DFT results

HISS gives the ordered Ge0.75Si0.25 (110) surface (space group No. 122) (H-capped slab of thickness 7.9 Å) a computed min. direct gap of 2.099 eV.
HSE06 predicts that the BaAu2GeTe4 (010) surface (space group No. 23) (t_film = 7.9 Å) has a computed min. direct gap of 1.944 eV.
HLE17 gives the Rb2SiH5F (100) surface (space group No. 107) (t_film = 8.6 Å) a computed min. direct gap of 4.160 eV.
r²SCAN+SOC predicts that the (001) surface of LiYF4 (space group I41/a) (13.3 Å film) has a computed min. direct gap of 7.957 eV. In experiments on bulk LiYF4 (scheelite, I41/a), the band gap is 10.3 eV (single crystal).
MS1 predicts that Sc2Te3 (space group C2/m) has a computed min. direct gap of 1.186 eV.
HSE12 gives ZrSe2Cl2 (space group No. 12) a computed min. direct gap of 2.277 eV.
HSE06 predicts that the BeZnS2 (100) surface (space group No. 33) (t_film = 6.2 Å) has a computed min. direct gap of 4.333 eV.
HSE06 predicts that Pb5SSe2Te2 (space group C2/m) has a computed min. direct gap of 0.856 eV and a hole effective mass mh* harmonically averaged over directions of 0.156 m0.